Computed values

1. zinc-blende CdTe (F-43m), vacancy of Te next to a vacancy of Te, charge 0, atom: Te with 4 Cd at 2.81 to 2.99 Å, 4.5 Å from the defect: PBEsol ΔSCF on r2SCAN geometries (remark: such values missed their lab check, which had only other elements) core-level Te 3d binding-energy shift (relative to the perfect crystal) -0.19 eV